Formula & Case & Functional & Remark & Result \\
\hline
the reaction CH3NC(CH3)NCH2* → CH3NC(CH3)NCH* + H* on Al/Rh-terminated RhAl(110) & - & harmonic transition-state theory on RPBE//rev-vdW-DF2 & - & log10 of the forward rate constant in s⁻¹ at 200 °C 6.8; log10 of the forward rate constant in s⁻¹ at 300 °C 7.9; log10 of the forward rate constant in s⁻¹ at 400 °C 8.8; 300 °C reverse rate constant per site at unit coverages, log10(k/s⁻¹) 7.6; log10 of the reactive sticking probability at 300 °C -1.9 \\
*CHCHCO + *O → *CCHCO + *OH on Rh(111) & - & harmonic transition-state theory on r2SCAN+rVV10//rev-vdW-DF2 & the same calculation in rev-vdW-DF2 missed its lab check on barriers; the slab's lower magnetic state isn't used & log10 of the site-normalized forward rate constant in s⁻¹ at unit coverages, 200 °C -0.6; log10 of the site-normalized forward rate constant in s⁻¹ at unit coverages, 300 °C 1.8; log10 of the site-normalized forward rate constant in s⁻¹ at unit coverages, 400 °C 3.5; 300 °C reverse rate constant per site at unit coverages, log10(k/s⁻¹) 3.2 \\
conversion of Si2H6* + Cl* to SiH3SiH2* + HCl* on the Si-terminated (011) slab of RhSi in the MnP structure (unit cell with b < a < c) & - & harmonic transition-state theory on RPBE//rev-vdW-DF2 & a lower minimum lies just before the saddle; further bonds break past the saddle & log10 of the site-normalized forward rate constant in s⁻¹ at unit coverages, 200 °C 0.5; log10 of the site-normalized forward rate constant in s⁻¹ at unit coverages, 300 °C 2.7; log10 of the site-normalized forward rate constant in s⁻¹ at unit coverages, 400 °C 4.2 \\
Al(C2H5)F(ads) → Al(C2H5)(ads) + F(ads) on NiAl(110) with mixed Al/Ni termination & - & harmonic transition-state theory on r2SCAN+rVV10//rev-vdW-DF2 & the same calculation in rev-vdW-DF2 missed its lab check on barriers & log10 of the forward rate constant in s⁻¹ at 200 °C 4.2; log10 of the forward rate constant in s⁻¹ at 300 °C 5.7; log10 of the forward rate constant in s⁻¹ at 400 °C 6.8; 300 °C reverse rate constant per site at unit coverages, log10(k/s⁻¹) 12.8 \\
the reaction CH2C(C)CH2* → CH2C(C)CH* + H* on Ru(10-15) & - & harmonic transition-state theory on r2SCAN+rVV10//rev-vdW-DF2 & the same calculation in rev-vdW-DF2 missed its lab check on barriers & log10 of the forward rate constant in s⁻¹ at 200 °C 1.4; log10 of the forward rate constant in s⁻¹ at 300 °C 3.5; log10 of the forward rate constant in s⁻¹ at 400 °C 5.0; 300 °C reverse rate constant per site at unit coverages, log10(k/s⁻¹) 7.0 \\
the reaction IrH(PF3)4* + H* → Ir(PF3)4* + H2* on Al/Ir-terminated IrAl(110) & - & harmonic transition-state theory on r2SCAN+rVV10//rev-vdW-DF2 & the same calculation in rev-vdW-DF2 missed its lab check on barriers; only an estimate, as no saddle converged & log10 of the site-normalized forward rate constant in s⁻¹ at unit coverages, 200 °C -11.5; log10 of the site-normalized forward rate constant in s⁻¹ at unit coverages, 300 °C -7.5; log10 of the site-normalized forward rate constant in s⁻¹ at unit coverages, 400 °C -4.7; 300 °C reverse rate constant per site at unit coverages, log10(k/s⁻¹) -10.4 \\
splitting of SiClCH3* into co-products CH3* and SiCl* on the (110) face of molybdenum & - & harmonic transition-state theory on RPBE//rev-vdW-DF2 & - & log10 of the forward rate constant in s⁻¹ at 200 °C 8.0; log10 of the forward rate constant in s⁻¹ at 300 °C 8.8; log10 of the forward rate constant in s⁻¹ at 400 °C 9.4; 300 °C reverse rate constant per site at unit coverages, log10(k/s⁻¹) 2.4 \\
dissociation of adsorbed CH4 into adsorbed CH3 and H on Cu(111) & - & harmonic transition-state theory on RPBE//rev-vdW-DF2 & - & log10 of the forward rate constant in s⁻¹ at 200 °C -7.0; log10 of the forward rate constant in s⁻¹ at 300 °C -3.9; log10 of the forward rate constant in s⁻¹ at 400 °C -1.7; 300 °C reverse rate constant per site at unit coverages, log10(k/s⁻¹) 8.0; log10 of the reactive sticking probability at 300 °C -17.3 \\
reaction cyclo[CH(Si)CHCHCHCH]* → (Cp)* + Si* on Ru/Si-terminated CsCl-type RuSi(110) & - & harmonic transition-state theory on r2SCAN+rVV10//rev-vdW-DF2 & the same calculation in rev-vdW-DF2 missed its lab check on barriers & log10 of the forward rate constant in s⁻¹ at 200 °C 7.1; log10 of the forward rate constant in s⁻¹ at 300 °C 8.1; log10 of the forward rate constant in s⁻¹ at 400 °C 8.9; 300 °C reverse rate constant per site at unit coverages, log10(k/s⁻¹) 11.1 \\
the reaction CH3NC(CH3)NCH2* → CH3NC(CH3)NCH* + H* on Ir(111) & - & harmonic transition-state theory on optB88-vdW//rev-vdW-DF2 & the same calculation in rev-vdW-DF2 missed its lab check on barriers & log10 of the forward rate constant in s⁻¹ at 200 °C 4.7; log10 of the forward rate constant in s⁻¹ at 300 °C 6.1; log10 of the forward rate constant in s⁻¹ at 400 °C 7.1; 300 °C reverse rate constant per site at unit coverages, log10(k/s⁻¹) 6.4; log10 of the reactive sticking probability at 300 °C 0.0 \\
Ti(NH)I3* → TiI3* + NH* on N/Ti-terminated TiN(100) & - & harmonic transition-state theory on optB88-vdW//rev-vdW-DF2 & the same calculation in rev-vdW-DF2 missed its lab check on barriers & log10 of the forward rate constant in s⁻¹ at 200 °C -13.9; log10 of the forward rate constant in s⁻¹ at 300 °C -9.1; log10 of the forward rate constant in s⁻¹ at 400 °C -5.8; 300 °C reverse rate constant per site at unit coverages, log10(k/s⁻¹) 6.9 \\
the reaction AlCpI* → AlI* + (Cp)* on Al/Sc-terminated Al3Sc(111) & - & harmonic transition-state theory on rev-vdW-DF2 & this method missed its lab check on barriers & log10 of the forward rate constant in s⁻¹ at 200 °C 9.2; log10 of the forward rate constant in s⁻¹ at 300 °C 9.6; log10 of the forward rate constant in s⁻¹ at 400 °C 10.0; 300 °C reverse rate constant per site at unit coverages, log10(k/s⁻¹) 5.8 \\
SiI2CH3(ads) → SiICH3(ads) + I(ads) on Si-terminated C54-phase TiSi2(111) & - & harmonic transition-state theory on optB88-vdW//rev-vdW-DF2 & the same calculation in rev-vdW-DF2 missed its lab check on barriers & log10 of the forward rate constant in s⁻¹ at 200 °C 11.9; log10 of the forward rate constant in s⁻¹ at 300 °C 12.1; log10 of the forward rate constant in s⁻¹ at 400 °C 12.2; 300 °C reverse rate constant per site at unit coverages, log10(k/s⁻¹) 10.5 \\
the reaction Ti(N(CH3)2)4* + H* → Ti(N(CH3)2)3* + HN(CH3)2* on Al-terminated γ-TiAl(110) & - & harmonic transition-state theory on optB88-vdW//rev-vdW-DF2 & the same calculation in rev-vdW-DF2 missed its lab check on barriers; a lower path, on which other bonds change too, may exist & log10 of the site-normalized forward rate constant in s⁻¹ at unit coverages, 200 °C -3.7; log10 of the site-normalized forward rate constant in s⁻¹ at unit coverages, 300 °C -0.7; log10 of the site-normalized forward rate constant in s⁻¹ at unit coverages, 400 °C 1.5; 300 °C reverse rate constant per site at unit coverages, log10(k/s⁻¹) -6.8 \\
the reaction Ni(CH3C(O)CHC(CH2)O)(acac)* → Ni(acac)* + CH3C(O)CHC(CH2)O* on Si-terminated NiSi2(111) & acac: acetylacetonate & harmonic transition-state theory on optB88-vdW//rev-vdW-DF2 & the same calculation in rev-vdW-DF2 missed its lab check on barriers; the barrier may be too low, as DFT didn't follow the whole path; the barrier may be far too high, as the path may not begin at the reactant's lowest pose & log10 of the forward rate constant in s⁻¹ at 200 °C 6.0; log10 of the forward rate constant in s⁻¹ at 300 °C 7.4; log10 of the forward rate constant in s⁻¹ at 400 °C 8.3; 300 °C reverse rate constant per site at unit coverages, log10(k/s⁻¹) 1.7 \\
the reaction CH2NH* → CH2N* + H* on Si-terminated tetragonal MoSi2(112) & - & harmonic transition-state theory on RPBE//rev-vdW-DF2 & - & log10 of the forward rate constant in s⁻¹ at 200 °C -0.3; log10 of the forward rate constant in s⁻¹ at 300 °C 2.0; log10 of the forward rate constant in s⁻¹ at 400 °C 3.6; 300 °C reverse rate constant per site at unit coverages, log10(k/s⁻¹) 0.6; log10 of the reactive sticking probability at 300 °C -6.4 \\
SiH4(ads) → SiH3(ads) + H(ads) on NiSi(111) with mixed Ni/Si termination & - & harmonic transition-state theory on RPBE//rev-vdW-DF2 & the saddle is mainly another motion than the bond's breaking; the reactant is unbound in this method, so this means little & log10 of the forward rate constant in s⁻¹ at 200 °C 8.8; log10 of the forward rate constant in s⁻¹ at 300 °C 9.2; log10 of the forward rate constant in s⁻¹ at 400 °C 9.5 \\
*N2H4 + *F → *NH2NH + *HF on W(110) & - & harmonic transition-state theory on optB88-vdW//rev-vdW-DF2 & the same calculation in rev-vdW-DF2 missed its lab check on barriers; a lower minimum lies just before the saddle & log10 of the site-normalized forward rate constant in s⁻¹ at unit coverages, 200 °C 5.6; log10 of the site-normalized forward rate constant in s⁻¹ at unit coverages, 300 °C 7.1; log10 of the site-normalized forward rate constant in s⁻¹ at unit coverages, 400 °C 8.1 \\
dissociation of adsorbed Ti(C2H5)(CH3)Cl2 into Ti(C2H4)(CH3)Cl2* and H* on Al-terminated Al3Ti(110) & - & harmonic transition-state theory on rev-vdW-DF2 & this method missed its lab check on barriers; further bonds break past the saddle & log10 of the forward rate constant in s⁻¹ at 200 °C 2.8; log10 of the forward rate constant in s⁻¹ at 300 °C 4.6; log10 of the forward rate constant in s⁻¹ at 400 °C 5.9; 300 °C reverse rate constant per site at unit coverages, log10(k/s⁻¹) 7.0 \\
dissociation of adsorbed CH3NHCHCH2 into adsorbed CH3NHCCH2 and H on Ni(111) & - & harmonic transition-state theory on r2SCAN+rVV10//rev-vdW-DF2 & the same calculation in rev-vdW-DF2 missed its lab check on barriers & log10 of the forward rate constant in s⁻¹ at 200 °C 8.5; log10 of the forward rate constant in s⁻¹ at 300 °C 9.3; log10 of the forward rate constant in s⁻¹ at 400 °C 9.8; 300 °C reverse rate constant per site at unit coverages, log10(k/s⁻¹) 7.7; log10 of the reactive sticking probability at 300 °C 0.0 \\
splitting of chemisorbed or physisorbed CHNH into CH* + NH* on aluminum-terminated θ-CuAl2(001) & - & harmonic transition-state theory on rev-vdW-DF2 & this method missed its lab check on barriers & log10 of the forward rate constant in s⁻¹ at 200 °C 3.0; log10 of the forward rate constant in s⁻¹ at 300 °C 4.7; log10 of the forward rate constant in s⁻¹ at 400 °C 6.0; 300 °C reverse rate constant per site at unit coverages, log10(k/s⁻¹) -7.8 \\
NH3* + I* -> NH2* + HI* on Al/Co-terminated CoAl (110) & - & harmonic transition-state theory on rev-vdW-DF2 & this method missed its lab check on barriers & log10 of the site-normalized forward rate constant in s⁻¹ at unit coverages, 200 °C -7.0; log10 of the site-normalized forward rate constant in s⁻¹ at unit coverages, 300 °C -3.7; log10 of the site-normalized forward rate constant in s⁻¹ at unit coverages, 400 °C -1.4; 300 °C reverse rate constant per site at unit coverages, log10(k/s⁻¹) 11.3 \\
SiCl3N(C(CH3)(NCH3))(CH3)* → SiCl2N(C(CH3)(NCH3))(CH3)* + Cl* on the Si-terminated CoSi2(111) surface & - & harmonic transition-state theory on optB88-vdW//rev-vdW-DF2 & the same calculation in rev-vdW-DF2 missed its lab check on barriers; a lower, chelated state may have been missed; the saddle is mainly another motion than the bond's breaking & log10 of the forward rate constant in s⁻¹ at 200 °C 5.2; log10 of the forward rate constant in s⁻¹ at 300 °C 6.7; log10 of the forward rate constant in s⁻¹ at 400 °C 7.7 \\
elementary step SiF3CH3* → SiF2CH3* + F* on the Ni-terminated (100) surface of δ-Ni2Si (axes b < a < c) & - & harmonic transition-state theory on rev-vdW-DF2 & this method missed its lab check on barriers; the saddle is mainly another motion than the bond's breaking & log10 of the forward rate constant in s⁻¹ at 200 °C 1.1; log10 of the forward rate constant in s⁻¹ at 300 °C 3.0; log10 of the forward rate constant in s⁻¹ at 400 °C 4.4; 300 °C reverse rate constant per site at unit coverages, log10(k/s⁻¹) 4.2; log10 of the reactive sticking probability at 300 °C -9.4 \\